DFT results

- wurtzite aluminum nitride, Y–Zr defect pair (Y(Al)–Zr(Al)), charge 0, spin 1/2, about Cs symmetry, nucleus: Y with 5 N at 2.16 to 2.93 Å, part of the defect, 3.15 Å from the atom with the most spin: DD-PBE0 on HSE06 geometries (remark: hardly checked against measurements for such a metal; the isotropic part lacks core polarization) isotropic ⁸⁹Y hyperfine coupling a 2.13 MHz, axial ⁸⁹Y hyperfine coupling b (A∥ = a + 2b) -2.46 MHz
- cubic Y2O3 (Ia-3), Ge on Y's site next to interstitial H, charge +1, spin 1/2, on the Y site with 6 O at a mean 2.28 Å, about C1 symmetry, nucleus: Y with 6 O at 2.22 to 2.33 Å, 3.71 Å from the atom with the most spin: DD-PBE0 on HSE06 geometries (remark: this charge is never the stable one; the isotropic part lacks core polarization) isotropic ⁸⁹Y hyperfine coupling a -7.42 MHz, axial ⁸⁹Y hyperfine coupling b (A∥ = a + 2b) -0.74 MHz
- monoclinic hafnium oxide (P2_1/c, #14), Nb–Y defect pair (Nb(Hf)–Y(Hf)), charge -1, spin 1/2, about C1 symmetry, nucleus: Y with 7 O at 2.17 to 2.36 Å, part of the defect, 3.3 Å from the atom with the most spin: PBEsol on HSE06 geometries (remark: hardly checked against measurements for such a metal; the isotropic part lacks core polarization) isotropic ⁸⁹Y hyperfine coupling a -1.37 MHz, axial ⁸⁹Y hyperfine coupling b (A∥ = a + 2b) -0.17 MHz